Simulation summary

With HSEsol, we obtain for a 2D sheet of ZrSe₂Br₂ in P-1 (2-layer) an E_vac − E_VBM of 6.39 eV.
With HSE06, we obtain for the (100) surface of In2GaAlTe4 in C2 (10.5 Å film) (remark: doubtful: the cells may differ in a second way, such as a distortion that only some of them made, so their differences needn't come from the stated change) an E_vac − E_VBM of 5.41 eV.
Calculations on the (001) surface of Ga4SiO8 in C2/m (22.6 Å film) with r²SCAN+D3(BJ) yield an E_vac − E_VBM of 6.92 eV.
Calculations on the (11-20) surface of CsY2TlSe4 in P-6m2 (6.2 Å film) with HSEsol yield an E_vac − E_VBM of 4.53 eV.